Calculated properties

## C6H6LiNO4 in P21/c
r²SCAN+rVV10 results
average vibrational frequency of the lithium atoms: 430 cm⁻¹
average vibrational frequency of the carbon atoms: 883 cm⁻¹
average vibrational frequency of the oxygen atoms: 446 cm⁻¹
average vibrational frequency of the nitrogen atoms: 853 cm⁻¹
average vibrational frequency of the hydrogen atoms: 1676 cm⁻¹